DFT results

- bare TiN(100) surface, inhibitor layer of methoxytrimethylsilane (bound by SiMe3(OMe) → SiC4H11O* + ½ H2), 1.78 nm² of surface per supercell: optB88-vdW//r2SCAN+rVV10 (remark: r2SCAN+rVV10 missed its lab check on layers' densities and losses; its electronic state is in doubt; this layer may not form) reaction energy per added molecule from 0 to 0.6 per nm² -0.76 eV, reaction energy per added molecule from 0.6 to 1.1 per nm² -0.91 eV, reaction energy per added molecule from 1.1 to 1.7 per nm² -0.99 eV, reaction energy per added molecule from 1.7 to 2.2 per nm² -1.08 eV, reaction energy per added molecule from 2.2 to 2.8 per nm² -0.09 eV
- gaseous [ScMe3]2: PBE0-D3(BJ) dipole moment of the molecule, μ 0.02 D, HOMO eigenvalue -6.72 eV, calculated HOMO-LUMO energy gap 5.24 eV, zero-point vibrational energy 532.2 kJ/mol, standard molar entropy at 298 K 591 J/(mol K), harmonic vibrational frequency of the most intense IR band 573 cm⁻¹
- bare MgO(100) surface, reaction SiMe3(NMe2) → SiMe3* + NMe2* (dissociative adsorption), slab model with a 1.41 nm² lateral cell: r2SCAN+rVV10 (remark: the saddle covers only part of the step) q_Bader of the reacting Mg atom at the TS 1.74 e, q_Bader of the reacting O atom at the TS -1.72 e, q_Bader of the reacting Si atom at the TS 2.99 e, q_Bader of the reacting N atom at the TS -1.41 e
- monoclinic HfO2 [P21/c], interstitial Ta, net spin 1 μB at charge +2 and 0 μB at charge +1: HISS (remark: such values missed their lab check) PL band width W(0 K) for electron capture by the +2 state 0.44 eV
- gas-phase ion-pair formation e⁻ + GaMe2(NHMe) → GaMe(NHMe)⁺ + CH3⁻ + e⁻: r2SCAN-D4//ωB97X-D3(BJ) (remark: not checked against measurements) thermochemical threshold at 0 K 9.42 eV
- amorphous In-Ga-Zn oxide (In:Ga:Zn = 1:1:2), O atom (bonded to 2 In and 1 Zn; 2.73 Å from the defect) at interstitial H (charge -1; as H on metal; nearest metals In at 1.8 Å, In at 2.0 Å, In at 2.9 Å, Zn at 3.0 Å and Zn at 3.0 Å): HSE06 on r2SCAN geometries (remark: such values missed their lab check; a learned potential made the glass; usually not the lowest form at this charge; includes a lasting rearrangement of the glass) ¹⁷O quadrupolar coupling constant C_Q 5.69 MHz
- Cu (111), bare, reaction HfI4 → HfI3* + I*, surface cell area 0.88 nm², p = 10 Pa: transition-state theory on optB88-vdW//r2SCAN+rVV10 (remark: r2SCAN+rVV10 missed its lab check on sticking probabilities) Arrhenius activation energy Ea with the adsorbed state as initial state, T = 250 °C 0.14 eV, log10(k/s⁻¹) from the adsorbed state at 250 °C 11.0, log10(k_rev/s⁻¹) at 250 °C 10.3, log₁₀ of the forward reaction rate per surface site (s⁻¹) at 250 °C, back reaction ignored 3.9
- the gas-phase reaction W(tBu)Cl5 → WCl5 + tBu: ωB97M(2)//PBE0-D3(BJ) (remark: spin-orbit coupling is treated only roughly) enthalpy of bond dissociation at 298 K 77.0 kJ/mol
- single Ta atom adsorbed on the bcc W(110) surface in each periodic cell, cell cross-section parallel to the surface: 114 Å²: r2SCAN + Boltzmann transport (remark: this method missed its lab check) fraction of drift momentum lost in surface scattering, 1 - p (0 if specular) 0.381, excess resistivity × film thickness per surface, thick-film limit, mean over current directions 5.54 μΩ cm nm, excess resistivity × film thickness per surface, thick-film limit, for current flow along [001] 7.26 μΩ cm nm, excess resistivity × film thickness per surface, thick-film limit, for current flow along [1-10] 3.84 μΩ cm nm, diffuse scattering cross section per defect 38.7 Å², ρt (defective) − ρt (clean), scaled to an areal defect density of 1 nm⁻² 5.63 μΩ cm nm
- an adlayer of atomic H on Mo(111), 1.2 nm² cell: rev-vdW-DF2 (remark: at best metastable in rev-vdW-DF2) adlayer formation energy per adsorbate at 23.3/nm², with gas-phase H2 as the reference state -0.33 eV
- single Bi adatom on Ru(0001), with a quarter layer of O in hcp hollows (2×2), unreacted with the surface: GGA-PBEsol (remark: the same calculation in r2SCAN+rVV10 missed its lab check) energy gain on adsorption of an isolated atom, E(slab) + E(free atom) − E(adatom/slab) 4.06 eV
- InGaZnO4 (amorphous, low density, 5.53 g/cm³), Ga atom (neighbours O at 1.87, 1.87 and 1.88 Å; H at 1.57 Å; nearest metal Zn at 2.94 Å; 1.57 Å from the defect) at an O vacancy holding one H (charge -1; as H on metal; the missing O was bonded to 2 In and 1 Ga; nearest metals In at 1.9 Å, Ga at 1.9 Å, In at 2.1 Å, Zn at 3.9 Å and Zn at 3.9 Å): LAK ΔSCF on r2SCAN geometries (remark: not checked against measurements; a learned potential made the glass; metals trap two of the electrons, and in HSE06 such forms are almost never as stable as charge +1; without the cell's charged background, about 0.2 eV higher per unit of positive charge) Ga 2p XPS binding energy shift vs. the mean over Ga atoms in the defect-free film -0.20 eV
- tetragonal TiAl3 [I4/mmm], vacancy-mediated migration of Ni, occupying the Al lattice site, associated with a missing Al atom: r²SCAN (remark: not checked against measurements; activation energies built on it missed their lab check) migration energy in the (001) plane 1.44 eV, upper bound on the 3D migration barrier 1.72 eV, peak energy of the highest impurity–vacancy exchange step, measured from the most strongly bound impurity–vacancy pair 1.44 eV
- In-Ga-Zn oxide (amorphous, 5:1:3 metal atomic ratio), O atom (bonded to 3 In and 1 Zn; 3.91 Å from the defect) at interstitial H (charge -1; as H on metal; nearest metals In at 1.8 Å, Ga at 2.0 Å, Ga at 2.6 Å, Zn at 2.8 Å and In at 3.4 Å): r²SCAN (remark: not checked against measurements; a learned potential made the glass; usually not the lowest form at this charge; without the cell's charged background, about 0.2 eV higher per unit of positive charge; with the core hole its sign may differ) initial-state O 1s core-level shift (CLS) from the mean O binding energy in the defect-free film 0.02 eV, O 1s binding energy shift in the initial-state approximation, relative to the same atom without the defect 0.18 eV
- In-Ga-Zn oxide (amorphous, 1:1:4 metal atomic ratio), Ga atom (bonded to 4 O; 3.46 Å from the defect) at interstitial H (charge -1; as H on metal; nearest metals Ga at 1.6 Å, In at 2.2 Å, Zn at 2.5 Å, In at 3.4 Å and Ga at 3.5 Å): HSE06 on r2SCAN geometries (remark: such values missed their lab check; a learned potential made the glass; usually not the lowest form at this charge; includes a lasting rearrangement of the glass) ⁷¹Ga quadrupolar coupling constant C_Q 13.4 MHz
- ceria (CeO2), W_i, atoms exchanged with reservoirs of the pure elements: rev-vdW-DF2 with HSE06 band edges (remark: a lower state may be missing; not checked against measurements) ΔHf (EF = E_VBM + Eg/2) -0.45 eV, thermodynamically stable charge state at EF = E_VBM + Eg/2 2 e
- pristine (11-20) facet of AlN, neutral Ga atom on Al's site, simulation box cross-sectional area: 1.07 nm2: r2SCAN+rVV10 (remark: this method missed its lab check) segregation energy from the fifth atomic layer to the top atomic layer (negative if favourable) -0.29 eV, segregation energy from the fifth atomic layer to the second atomic layer (negative if favourable) 0.04 eV, segregation energy from the fifth atomic layer to the third atomic layer (negative if favourable) -0.03 eV, segregation energy from the fifth atomic layer to the fourth atomic layer (negative if favourable) 0.00 eV
- SiI2CH2CHCH2* → CH2CHCH2* + SiI2* on Si-terminated CoSi2(111): optB88-vdW//rev-vdW-DF2 (remark: the same calculation in rev-vdW-DF2 missed its lab check) reaction barrier measured from the adsorbed reactant 0.44 eV
- α-cristobalite SiO2(101) slab with single (Q3) silanols at a coverage of 4.9 nm⁻², C atom (in C8H13HfO; bonded to H, 2 C and Hf; one of 4 alike) of the adsorbed product of the step O-H* + Hf(MeCp)2Me(OMe) → O-Hf(MeCp)Me(OMe)* + MeCpH, adsorbed at an areal density of 0.61/nm²: r2SCAN+rVV10 (remark: the product may have lower forms) length of the C–H bond 1.08 Å, shortest C–C bond 1.41 Å, longest C–C bond 1.42 Å, length of the C–Hf bond 2.48 Å, vertical offset Δz from the highest non-H atom of the pre-adsorption surface 2.0 Å
- clean anatase-TiO2(101) slab, Si atom (in C3H9Si; bonded to 3 C, and to O of the surface) of reacted SiMe3Cl (split into C3H9Si (on O) and Cl (on Ti)), adsorbed at an areal density of 0.86/nm²: PBEsol ΔSCF on r2SCAN+rVV10 geometries (remark: its lab check passed, but had no case like this; other products may be lower) Si 2p3/2 core-electron binding energy (CEBE) from the adsorbate-free substrate's vacuum level on a scale anchored to one measured line 106.21 eV
- gaseous InCl(OH)2⁺, doublet, cation of: chlorodihydroxoindium: ωB97X-D3(BJ) r(In-Cl) 2.209 Å, shortest centre–ligand In–O bond distance 1.908 Å, longest In(center)–O(ligand) distance 2.330 Å, smallest ∠(Cl–In–O) 105 degrees, largest Cl–In–O bond angle 169 degrees, ∠O–In–O 86 degrees
- In-Ga-Zn oxide (amorphous, 1:2:1 metal atomic ratio), O atom (bonded to 3 Ga; 3.78 Å from the defect) at an O vacancy holding one H (charge -1; as H on metal; the missing O was bonded to 2 In and 1 Ga; nearest metals Ga at 1.6 Å, In at 1.9 Å, In at 2.3 Å, In at 3.2 Å and Zn at 3.3 Å): r²SCAN (remark: not checked against measurements; a learned potential made the glass; metals trap two of the electrons, and in HSE06 such forms are almost never as stable as charge +1; without the cell's charged background, about 0.2 eV higher per unit of positive charge; with the core hole its sign may differ) initial-state O 1s core-level shift (CLS) from the mean O binding energy in the defect-free film 0.79 eV, O 1s binding energy shift in the initial-state approximation, relative to the same atom without the defect -0.04 eV
- the gas-phase ion-pair formation e⁻ + ZrCl3I → ZrCl3⁺ + I⁻ + e⁻: B2GP-PLYP-D3(BJ)//ωB97X-D3(BJ) (remark: not checked against measurements) thermochemical threshold at 0 K 8.47 eV
- cubic TaC [Fm-3m], random substitution of carbon by nitrogen, concentration 6% on the carbon sublattice, 2.9 per 100 sites overall: GGA-PBEsol density of states at the Fermi level 0.32 states/(eV atom)